Computed values

Calculations on the surface reaction Ta(CH3)NCl2* → TaNCl2* + CH3* on the N termination of ε-phase TaN(10-11) with harmonic transition-state theory on RPBE//rev-vdW-DF2 (remark: an earlier saddle may be higher) yield a 200 °C forward rate constant, log10(k/s⁻¹) of 5.4, a 300 °C forward rate constant, log10(k/s⁻¹) of 6.7, a 400 °C forward rate constant, log10(k/s⁻¹) of 7.5 and a log₁₀(k_−1/s⁻¹), reverse step, per site with θ = 1 for each reacting adsorbate, T = 300 °C of 1.4.
Calculations on the reaction Rh(acac)(CO)2* + O* → Rh(acac)(CO)* + CO2* on Rh(100) (acac: acetylacetonate) with harmonic transition-state theory on rev-vdW-DF2 (remark: this method missed its lab check on barriers) yield a log10 k_fwd (s⁻¹ per site, unit coverages) at 200 °C of -4.7, a log10 k_fwd (s⁻¹ per site, unit coverages) at 300 °C of -1.5, a log10 k_fwd (s⁻¹ per site, unit coverages) at 400 °C of 0.8 and a log₁₀(k_−1/s⁻¹), reverse step, per site with θ = 1 for each reacting adsorbate, T = 300 °C of 4.6.
With harmonic transition-state theory on r2SCAN+rVV10//rev-vdW-DF2, we obtain for the reaction CC(O)CO* → CC(C)O* + O* on Ir(100) (remark: the same calculation in rev-vdW-DF2 missed its lab check on barriers) a 200 °C forward rate constant, log10(k/s⁻¹) of -0.6, a 300 °C forward rate constant, log10(k/s⁻¹) of 1.6, a 400 °C forward rate constant, log10(k/s⁻¹) of 3.1 and a log₁₀(k_−1/s⁻¹), reverse step, per site with θ = 1 for each reacting adsorbate, T = 300 °C of 4.8.
With harmonic transition-state theory on RPBE//rev-vdW-DF2, we obtain for the reaction SiH2Cl2* → SiHCl2* + H* on Si-terminated Mo3Si(110) precovered with 17.0 O per nm² (1.35 nm² cell) (remark: the surface itself rearranges; the layer rearranges into a lower form than its reference; it may split as it lands; the layer has a lower arrangement that the search missed; the barrier may be too high, as the path starts above the reactants' lowest state; counts from the reactant's rearranged layer; the top may be too high, as its layer is in a higher form than the reactant's; the search may have missed a lower arrangement of the layer; may include a further rebuilding of the surface; the reactant is unbound in this method, so this means little) a 200 °C forward rate constant, log10(k/s⁻¹) of -65.7, a 300 °C forward rate constant, log10(k/s⁻¹) of -52.2 and a 400 °C forward rate constant, log10(k/s⁻¹) of -42.7.
Calculations on the reaction Ni(CH3C(O)CHC(CH2)O)(acac)* → Ni(acac)* + CH3C(O)CHC(CH2)O* on Ni/Si-terminated NiSi(010) (axes b < a < c) (acac: acetylacetonate) with harmonic transition-state theory on optB88-vdW//rev-vdW-DF2 (remark: the same calculation in rev-vdW-DF2 missed its lab check on barriers; the surface itself rearranges; a lower path, on which other bonds change too, may exist) yield a 200 °C forward rate constant, log10(k/s⁻¹) of 8.5, a 300 °C forward rate constant, log10(k/s⁻¹) of 9.2, a 400 °C forward rate constant, log10(k/s⁻¹) of 9.7 and a log₁₀(k_−1/s⁻¹), reverse step, per site with θ = 1 for each reacting adsorbate, T = 300 °C of 6.2.
Calculations on the reaction Mo(C6H6)2* + O* → Mo(cyclo[CCHCHCHCHCH])(C6H6)* + OH* on Mo(111) with harmonic transition-state theory on r2SCAN+rVV10//rev-vdW-DF2 (remark: the same calculation in rev-vdW-DF2 missed its lab check on barriers) yield a log10 k_fwd (s⁻¹ per site, unit coverages) at 200 °C of 4.7, a log10 k_fwd (s⁻¹ per site, unit coverages) at 300 °C of 6.1 and a log10 k_fwd (s⁻¹ per site, unit coverages) at 400 °C of 7.1.
With harmonic transition-state theory on rev-vdW-DF2, we obtain for Co(CH2CHCH2)(CO)3* dissociation to Co(CO)3* and CH2CHCH2* on Si-precovered, Si-terminated CoSi2(111) (16.1 added atoms/nm²) (1.49 nm² cell) (remark: this method missed its lab check on clean surfaces' barriers; may be too fast, as any rise to the separated fragments isn't counted) a 200 °C forward rate constant, log10(k/s⁻¹) of 1.0, a 300 °C forward rate constant, log10(k/s⁻¹) of 3.2, a 400 °C forward rate constant, log10(k/s⁻¹) of 4.7 and a log10 of the fraction of gas-phase collisions with the surface that lead to reaction at 300 °C of -7.0.
With harmonic transition-state theory on RPBE//rev-vdW-DF2, we obtain for the reaction Si2H6* → SiH3SiH2* + H* on Si-terminated TiSi(210) (axes b < c < a) (remark: an adsorbate has partly split; the barrier may be far too high, as the path may not begin at the reactant's lowest pose; no saddle, as the path falls straight to the products) a 400 °C forward rate constant, log10(k/s⁻¹) of 10.4.
With harmonic transition-state theory on r2SCAN+rVV10//rev-vdW-DF2, we obtain for the reaction AlH(dmap)* → Al(dmap)* + H* on Al/Cu-terminated θ-CuAl2(101) (dmap: 1-dimethylamino-2-propoxide) (remark: the same calculation in rev-vdW-DF2 missed its lab check on barriers) a 200 °C forward rate constant, log10(k/s⁻¹) of 9.5, a 300 °C forward rate constant, log10(k/s⁻¹) of 10.1, a 400 °C forward rate constant, log10(k/s⁻¹) of 10.5 and a log₁₀(k_−1/s⁻¹), reverse step, per site with θ = 1 for each reacting adsorbate, T = 300 °C of 8.1.
Calculations on the reaction Pt(CH3)2(CO)2* → Pt(CH3)(CO)2* + CH3* on Si-terminated PtSi(011) (axes b < a < c) precovered with 15.8 Si per nm² (1.58 nm² cell) with harmonic transition-state theory on optB88-vdW//rev-vdW-DF2 (remark: the same calculation in rev-vdW-DF2 missed its lab check on clean surfaces' barriers; the surface itself rearranges; the barrier may be too high, as the path starts above the reactants' lowest state; the search may have missed a lower arrangement of the layer; may be too fast, as any rise to the separated fragments isn't counted) yield a 200 °C forward rate constant, log10(k/s⁻¹) of 4.7, a 300 °C forward rate constant, log10(k/s⁻¹) of 5.9 and a 400 °C forward rate constant, log10(k/s⁻¹) of 6.8.
With harmonic transition-state theory on optB88-vdW//rev-vdW-DF2, we obtain for the SiH(CH3)3* → SiH(CH3)2* + CH3* elementary step on ruthenium (0001) with 2.5 acac ligands per square nanometre (1.59 nm² cell, acac: acetylacetonate) (remark: the same calculation in rev-vdW-DF2 missed its lab check on clean surfaces' barriers; the saddle has no imaginary mode on a rigid slab; DFT didn't follow the whole path; an earlier saddle may be higher; may be too fast, as any rise to the separated fragments isn't counted) a 200 °C forward rate constant, log10(k/s⁻¹) of 0.8, a 300 °C forward rate constant, log10(k/s⁻¹) of 2.3 and a 400 °C forward rate constant, log10(k/s⁻¹) of 3.4.
Calculations on the reaction Al(CH3)3* → Al(CH3)2* + CH3* on Al-terminated γ-TiAl(110) precovered with 17.5 Al per nm² (1.37 nm² cell) with harmonic transition-state theory on optB88-vdW//rev-vdW-DF2 (remark: the same calculation in rev-vdW-DF2 missed its lab check on clean surfaces' barriers; an adsorbed state may be short-lived) yield a 200 °C forward rate constant, log10(k/s⁻¹) of 12.5, a 300 °C forward rate constant, log10(k/s⁻¹) of 12.6, a 400 °C forward rate constant, log10(k/s⁻¹) of 12.6 and a log₁₀(k_−1/s⁻¹), reverse step, per site with θ = 1 for each reacting adsorbate, T = 300 °C of 10.0.
Calculations on AlHF(a) → AlF(a) + H(a) on the Al-terminated (10-11) face of Ni2Al3 with harmonic transition-state theory on optB88-vdW//rev-vdW-DF2 (remark: the same calculation in rev-vdW-DF2 missed its lab check on barriers) yield a 200 °C forward rate constant, log10(k/s⁻¹) of 9.1, a 300 °C forward rate constant, log10(k/s⁻¹) of 9.8, a 400 °C forward rate constant, log10(k/s⁻¹) of 10.3 and a log₁₀(k_−1/s⁻¹), reverse step, per site with θ = 1 for each reacting adsorbate, T = 300 °C of 7.8.
With harmonic transition-state theory on RPBE//rev-vdW-DF2, we obtain for the reaction ScCp3* → ScCp2* + (Cp)* on Al/Sc-terminated Al3Sc(111) precovered with 3.4 C2H5 per nm² (2.03 nm² cell) (remark: the layer rearranges into a higher form than its reference, and a lower one may exist; only an estimate, as no saddle converged; may be too fast, as any rise to the separated fragments isn't counted; the reactant is unbound in this method, so this means little) a 200 °C forward rate constant, log10(k/s⁻¹) of 8.1, a 300 °C forward rate constant, log10(k/s⁻¹) of 8.7 and a 400 °C forward rate constant, log10(k/s⁻¹) of 9.2.
With harmonic transition-state theory on optB88-vdW//rev-vdW-DF2, we obtain for the reaction AlH* → Al* + H* on Al-terminated NiAl(100) (remark: the same calculation in rev-vdW-DF2 missed its lab check on barriers) a 200 °C forward rate constant, log10(k/s⁻¹) of 8.3, a 300 °C forward rate constant, log10(k/s⁻¹) of 9.1, a 400 °C forward rate constant, log10(k/s⁻¹) of 9.7 and a log₁₀(k_−1/s⁻¹), reverse step, per site with θ = 1 for each reacting adsorbate, T = 300 °C of 7.0.
Calculations on the reaction SiHCl3* → SiCl3* + H* on Si-terminated NbSi2(10-12) precovered with 16.3 F per nm² (1.53 nm² cell) with harmonic transition-state theory on rev-vdW-DF2 (remark: this method missed its lab check on clean surfaces' barriers; the surface itself rearranges; the layer has a lower arrangement that the search missed; the barrier may be too high, as the path starts above the reactants' lowest state; the layer rearranges into a higher form than its reference, and a lower one may exist; may include a further rebuilding of the surface; may be too fast, as any rise to the separated fragments isn't counted) yield a 200 °C forward rate constant, log10(k/s⁻¹) of -24.0, a 300 °C forward rate constant, log10(k/s⁻¹) of -17.8 and a 400 °C forward rate constant, log10(k/s⁻¹) of -13.4.
With harmonic transition-state theory on RPBE//rev-vdW-DF2, we obtain for the Ni(CH2CHCH2)(CH2CHCH)–H bond-breaking step Ni(CH2CHCH2)2* → Ni(CH2CHCH2)(CH2CHCH)* + H* on Si-terminated NiSi2(111) with 2.6 N(CH3)2 nm⁻² preadsorbed (1.15 nm² cell) (remark: may be too fast, as any rise to the separated fragments isn't counted; the reactant is unbound in this method, so this means little) a 200 °C forward rate constant, log10(k/s⁻¹) of 0.8, a 300 °C forward rate constant, log10(k/s⁻¹) of 2.9 and a 400 °C forward rate constant, log10(k/s⁻¹) of 4.4.
With harmonic transition-state theory on RPBE//rev-vdW-DF2, we obtain for the splitting of surface-bound WBr5 into adsorbed WBr4 and one bromine adatom on the silicon-terminated (112) face of tetragonal WSi2 precovered with 6.4 chlorine atoms per square nanometer (1.24 nm² cell) (remark: the surface itself rearranges; the layer rearranges into a higher form than its reference, and a lower one may exist; the layer has a lower arrangement that the search missed; may include a further rebuilding of the surface; may be too fast, as any rise to the separated fragments isn't counted; the reactant is unbound in this method, so this means little) a 200 °C forward rate constant, log10(k/s⁻¹) of 12.3, a 300 °C forward rate constant, log10(k/s⁻¹) of 12.3 and a 400 °C forward rate constant, log10(k/s⁻¹) of 12.3.
With harmonic transition-state theory on r2SCAN+rVV10//rev-vdW-DF2, we obtain for bond scission in Mo(HI)(NH)I* to give Mo(NH)I* and HI* on a β-Mo2N(001) slab terminated by Mo and N atoms (remark: the same calculation in rev-vdW-DF2 missed its lab check on barriers; the program warned about an electronic state) a 200 °C forward rate constant, log10(k/s⁻¹) of 12.4, a 300 °C forward rate constant, log10(k/s⁻¹) of 12.5, a 400 °C forward rate constant, log10(k/s⁻¹) of 12.5 and a log₁₀(k_−1/s⁻¹), reverse step, per site with θ = 1 for each reacting adsorbate, T = 300 °C of 9.3.
Calculations on the surface step SiH3N(CH3)2(ads) → N(CH3)2(ads) + SiH3(ads) on Co/Si-terminated CoSi(100) with a preadsorbed iPr-amd coverage of 1.3 nm⁻² (1.56 nm² cell, iPr-amd: N,N'-diisopropylacetamidinate) with harmonic transition-state theory on RPBE//rev-vdW-DF2 (remark: it may split as it lands; the program warned about an electronic state; only an estimate, as no saddle converged; may be too fast, as any rise to the separated fragments isn't counted; the reactant is unbound in this method, so this means little) yield a 200 °C forward rate constant, log10(k/s⁻¹) of 2.4, a 300 °C forward rate constant, log10(k/s⁻¹) of 4.3 and a 400 °C forward rate constant, log10(k/s⁻¹) of 5.6.
Calculations on the SiH2Cl–Cl bond-breaking step SiH2Cl2* → SiH2Cl* + Cl* on Si-terminated TaSi2(10-12) with 7.9 CH3 nm⁻² preadsorbed (1.53 nm² cell) with harmonic transition-state theory on optB88-vdW//rev-vdW-DF2 (remark: the same calculation in rev-vdW-DF2 missed its lab check on clean surfaces' barriers; the surface itself rearranges; an adsorbed state may be short-lived; it may split as it lands; the layer has a lower arrangement that the search missed; the layer rearranges into a higher form than its reference, and a lower one may exist; the barrier may be far too high, as the top wasn't joined to the reactant; no saddle, as the path falls straight to the products; further bonds break past the saddle) yield a 200 °C forward rate constant, log10(k/s⁻¹) of -15.5, a 300 °C forward rate constant, log10(k/s⁻¹) of -11.0 and a 400 °C forward rate constant, log10(k/s⁻¹) of -7.9.
With harmonic transition-state theory on rev-vdW-DF2, we obtain for Ru(cyclo[C(CH2CH2)CHCHCHCH])* → Ru* + cyclo[C(CH2CH2)CHCHCHCH]* on Al/Ru-terminated RuAl(110) (remark: this method missed its lab check on barriers; the saddle has no imaginary mode on a rigid slab; a much lower path may exist; DFT didn't follow the whole path) a 200 °C forward rate constant, log10(k/s⁻¹) of -2.3, a 300 °C forward rate constant, log10(k/s⁻¹) of 0.4, a 400 °C forward rate constant, log10(k/s⁻¹) of 2.4 and a log₁₀(k_−1/s⁻¹), reverse step, per site with θ = 1 for each reacting adsorbate, T = 300 °C of 6.0.
With harmonic transition-state theory on r2SCAN+rVV10//rev-vdW-DF2, we obtain for the reaction SiH3CH3* → SiH2CH3* + H* on Si-terminated C54-TiSi2(111) precovered with 3.9 (Cp) per nm² (1.82 nm² cell) (remark: the same calculation in rev-vdW-DF2 missed its lab check on clean surfaces' barriers; the layer has a lower arrangement that the search missed) a 200 °C forward rate constant, log10(k/s⁻¹) of 3.7, a 300 °C forward rate constant, log10(k/s⁻¹) of 4.9, a 400 °C forward rate constant, log10(k/s⁻¹) of 5.7 and a log10 of the reactive sticking coefficient at 300 °C, neglecting site blocking by the layer of -7.7.
Calculations on SiH3CH3* dissociation to SiH2CH3* + H* on the Ru/Si termination of CsCl-type RuSi(110), Si-precovered at 14.4 nm⁻² (0.97 nm² cell) with harmonic transition-state theory on RPBE//rev-vdW-DF2 (remark: the reactant is unbound in this method, so this means little) yield a 200 °C forward rate constant, log10(k/s⁻¹) of 1.5, a 300 °C forward rate constant, log10(k/s⁻¹) of 3.2 and a 400 °C forward rate constant, log10(k/s⁻¹) of 4.4.